- gaseous TiCl2(NEtMe)⁻, triplet, anion of: dichloro(ethylmethylamido)titanium: PBE0-D3(BJ)//ωB97X-D3(BJ) (remark: the singlet is spin-contaminated, so the true gap may differ much) electronic energy difference (singlet minus triplet) 0.29 eV